DFT (PBEsol) run on CoNi3Cu2 [P3m1], (11-20) surface, 3.7 Å film finished: γ_surf = 2.49 J/m^2
DFT (PBEsol) run on ferroelectric orthorhombic zirconium(IV) oxide, H dopant on an O site (4-fold site), dopant: H, 6.25% finished: cell spin magnetic moment = 0.968 Bohr magnetons, largest single-site spin moment (m_max) = 0.079 Bohr magnetons
DFT-LDA run on Co₃Cu₃S₈ (cobalt copper sulfide) [R3̄m], Ni dopant on a Cu site (6-fold site), 1/6 substitution finished: near-Fermi-level density of states (DOS, window half-width ≈ 0.4 eV) = 0.529 states/eV per atom
hybrid DFT (HSE06) run on CsIrS₂ (cesium iridium sulfide) [P6₃/mmc], neutral Cs vacancy defect, 32-atom host supercell, chemical potentials taken from the elemental phases (remark: doubtful: it includes the strain energy of another functional's geometry) finished: E_f = 1.72 eV